Calculated properties

DFT (PBEsol) predicts that GaTi₂LaC (P4/mmm) has a D(E) averaged from about 0.2 eV below to about 0.2 eV above EF of 0.898 states/eV per atom, a spin polarization P close to the Fermi level of 10.61 %, a G_VRH of 48.59 GPa, a Young's modulus (Voigt–Reuss–Hill average) of 126.3 GPa, an elastic stiffness coefficient c11 of 222.2 GPa and an elastic stiffness coefficient c12 of 92.64 GPa.
MS0 predicts that PdCoFe₂ (Cmmm) has a D(E) averaged from about 0.2 eV below to about 0.2 eV above EF of 0.614 states/eV per atom, a Fermi-surface average of vF of 4.113 10⁵ m/s, a spin polarization P close to the Fermi level of -56.56 % and a maximum local spin moment of 2.952 Bohr magnetons.
AM05 predicts that Nb2Pt (I4/mcm) has a D(E) averaged from about 0.2 eV below to about 0.2 eV above EF of 0.917 states/eV per atom.
DFT (PBEsol) gives WNb (Fd-3m) (uniaxial [001] strain of -3%, laterally clamped) a D(E) averaged from about 0.2 eV below to about 0.2 eV above EF of 0.586 states/eV per atom, a Fermi-surface average of vF of 7.983 10⁵ m/s, an E(ε) − E(0) of 20.48 meV atom⁻¹ and a uniaxial stress σ (positive in tension) of -13.85 GPa.
HSEsol predicts that CuRhIr₂ (I-4m2) has a D(E) averaged from about 0.2 eV below to about 0.2 eV above EF of 0.713 states/eV per atom and a Fermi-surface average of vF of 5.003 10⁵ m/s.
r2SCAN+SOC gives NbTa₅C₄ (P4/m) (1.5 GPa) a D(E) averaged from about 0.2 eV below to about 0.2 eV above EF of 0.386 states/eV per atom.
DFT (r2SCAN) predicts that Cu₃AgCo (R3m) has a D(E) averaged from about 0.2 eV below to about 0.2 eV above EF of 0.400 states/eV per atom, a spin polarization P close to the Fermi level of -29.93 % and a maximum local spin moment of 2.015 Bohr magnetons.
DFT (LDA) predicts that InCuAgSc (F-43m) has a D(E) averaged from about 0.2 eV below to about 0.2 eV above EF of 0.392 states/eV per atom and a Fermi-surface average of vF of 5.963 10⁵ m/s.
rVV10 gives Nb4C2SeSTe2 (Cm) (+0.5% biaxial strain in the (100) plane) a D(E) averaged from about 0.2 eV below to about 0.2 eV above EF of 0.199 states/eV per atom, an E(ε) − E(0) of 0.708 meV atom⁻¹ and a direction-averaged in-plane stress σip (positive for tension) of 1.234 GPa.
DFT (PBEsol) gives SnCuZr₄C₂ (P-6m2) a D(E) averaged from about 0.2 eV below to about 0.2 eV above EF of 0.657 states/eV per atom.
DFT (r2SCAN) predicts that TiS (P-6m2) has a D(E) averaged from about 0.2 eV below to about 0.2 eV above EF of 0.163 states/eV per atom and a Fermi-surface average of vF of 2.416 10⁵ m/s.
TPSS predicts that RuYLa₂Ba (P4/mmm) has a D(E) averaged from about 0.2 eV below to about 0.2 eV above EF of 1.205 states/eV per atom.
LAK gives SrIrCoSi2 (I-4m2) a D(E) averaged from about 0.2 eV below to about 0.2 eV above EF of 0.277 states/eV per atom.
DFT (LDA) predicts that SnGe₂C (R3m) (-1% equibiaxial strain in (0001)) has a D(E) averaged from about 0.2 eV below to about 0.2 eV above EF of 0.078 states/eV per atom.
In the lab, unstrained Pd (Fm-3m) shows a plasma energy of 6.5 eV (crystalline, Drude range up to 0.16 eV, damping 0.16 eV, optical), a plasma energy of 5.5 eV and a plasma energy of 6.5 eV (crystalline, Drude fit). BLYP gives Pd (Fm-3m) (uniaxial [111] strain of +1.6%, laterally clamped) a D(E) averaged from about 0.2 eV below to about 0.2 eV above EF of 2.528 states/eV per atom, a Fermi-surface average of vF of 2.501 10⁵ m/s, an isotropically averaged Drude plasma energy of 6.429 eV, an intraband plasma energy for polarisation parallel to the basal plane of 6.497 eV, a c-axis unscreened plasma energy of 6.292 eV and a mean ρ0 × λ over crystal directions of 4.911 10⁻¹⁶ Ω m².
r2SCAN+SOC gives GaAl₂CuLa (I4mm) (+3% equibiaxial strain in (001)) a D(E) averaged from about 0.2 eV below to about 0.2 eV above EF of 0.295 states/eV per atom, an E(ε) − E(0) of 14.01 meV atom⁻¹ and a direction-averaged in-plane stress σip (positive for tension) of 3.832 GPa.
DFT (LDA) predicts that ZnAgAu₂ (R-3m) (lattice parameters set to Au₂AgAl values) has a D(E) averaged from about 0.2 eV below to about 0.2 eV above EF of 0.284 states/eV per atom and a Fermi-surface average of vF of 10.52 10⁵ m/s.
DFT (r2SCAN) predicts that Mo₃TaW₂ (Cmm2) (lattice parameters set to Ti₂TaMo₃ values) has a D(E) averaged from about 0.2 eV below to about 0.2 eV above EF of 0.454 states/eV per atom, an isotropically averaged Drude plasma energy of 6.818 eV and a mean ρ0 × λ over crystal directions of 8.924 10⁻¹⁶ Ω m².
r2SCAN-L predicts that Au₂ZnCaBa (I-4m2) has a D(E) averaged from about 0.2 eV below to about 0.2 eV above EF of 0.620 states/eV per atom.
DFT (r2SCAN) predicts that Mo₇Ta (Cmmm) has a D(E) averaged from about 0.2 eV below to about 0.2 eV above EF of 0.534 states/eV per atom.
hybrid DFT (HSE06) gives TiRuAl6 (P4/mmm) a D(E) averaged from about 0.2 eV below to about 0.2 eV above EF of 0.321 states/eV per atom, a G_VRH of 81.54 GPa, a Young's modulus (Voigt–Reuss–Hill average) of 203.2 GPa, an elastic stiffness coefficient c11 of 233.3 GPa, an elastic stiffness coefficient c12 of 76.06 GPa and an elastic stiffness coefficient c13 of 93.00 GPa.
DFT (PBEsol) predicts that Al₂Rh₃Fe (P4/mmm) (+1.5% uniaxial deformation along [100]) has a D(E) averaged from about 0.2 eV below to about 0.2 eV above EF of 0.534 states/eV per atom, a spin polarization P close to the Fermi level of -63.71 %, a maximum local spin moment of 3.176 Bohr magnetons, an E(ε) − E(0) of 1.724 meV atom⁻¹ and a uniaxial stress σ (positive in tension) of 2.532 GPa.
rVV10 gives MoNbS2Se2 (P-6m2) (on the lattice of MoVS2Se2) a D(E) averaged from about 0.2 eV below to about 0.2 eV above EF of 0.590 states/eV per atom.
DFT (r2SCAN) gives Ti6O (P-31m) (+2.4% uniaxial strain along [0001]) a D(E) averaged from about 0.2 eV below to about 0.2 eV above EF of 0.739 states/eV per atom, an E(ε) − E(0) of 6.858 meV atom⁻¹ and a uniaxial stress σ (positive in tension) of 5.729 GPa.